Simulation summary

We ran r²SCAN, on the structure from HSEsol on Cu$_3$TaTe$_3$S (R3m, rhombohedral) and found that its optical relative permittivity at the r²SCAN level is 7.89.
We ran r²SCAN, on the structure from HSEsol on ordered Mg$_{0.5}$Cd$_{0.5}$SnP$_2$ (I$\bar{4}$, tetragonal) and found that its optical relative permittivity at the r²SCAN level is 9.04.
When Ge2SeS (P21/m) is calculated with r²SCAN, on the structure from r²SCAN+rVV10, the optical relative permittivity at the r²SCAN level is 11.80.
When TiGeO4 (Cmmm) is calculated with r²SCAN, on the structure from HSE06, the optical relative permittivity at the r²SCAN level is 5.34.
When BeSnAsP (Cc) is calculated with r²SCAN, on the structure from r²SCANh, the optical relative permittivity at the r²SCAN level is 10.54.
We ran r²SCAN, on the structure from HSEsol on CaGe$_3$Se$_4$ (R3m, rhombohedral) and found that its optical relative permittivity at the r²SCAN level is 16.82.
We ran r²SCAN, on the structure from r²SCAN on barium dititanate (BaTi$_2$O$_5$) (Pnma, orthorhombic) and found that its optical relative permittivity at the r²SCAN level is 4.37.
When Sn$_3$WO$_6$ (P6$_3$, hexagonal) is calculated with r²SCAN, on the structure from r²SCAN+rVV10, the optical relative permittivity at the r²SCAN level is 6.09.
When MgTi$_2$O$_2$(PO$_4$)$_2$ (P2$_1$/c, monoclinic) is calculated with r²SCAN, on the structure from r²SCAN0, the optical relative permittivity at the r²SCAN level is 3.56.
When rhombohedral BaTiO3 (R3m) is calculated with r²SCAN, on the structure from r²SCAN, the optical relative permittivity at the r²SCAN level is 5.24. As measured, BaTiO3 (P4mm) has an electronic permittivity of 5.8 (square of refractive index).
We ran r²SCAN, on the structure from B3LYP on tetragonal cuprous sulfide and found that its optical relative permittivity at the r²SCAN level is 11.36.
We ran r²SCAN, on the structure from HSEsol on AgHg2AlTe4 (I-42m) and found that its optical relative permittivity at the r²SCAN level is 10.32.
When ScSbTe$_3$ (Pnma, orthorhombic) is calculated with r²SCAN, on the structure from r²SCAN+rVV10, the optical relative permittivity at the r²SCAN level is 12.83.
We ran r²SCAN, on the structure from HSE06 on Dy2TeS2 (Pnma) and found that its optical relative permittivity at the r²SCAN level is 8.85.
We ran r²SCAN, on the structure from HSEsol on ordered Mg$_{0.5}$Hg$_{0.5}$Te (I$\bar{4}$2d, tetragonal) and found that its optical relative permittivity at the r²SCAN level is 7.56.
We ran r²SCAN, on the structure from r²SCANh on Pb$_3$TiO$_5$ (P2$_1$, monoclinic) and found that its optical relative permittivity at the r²SCAN level is 4.99.
We ran r²SCAN, on the structure from HSEsol on Ag$_3$Se$_4$Cl (R3m, rhombohedral) and found that its optical relative permittivity at the r²SCAN level is 7.00.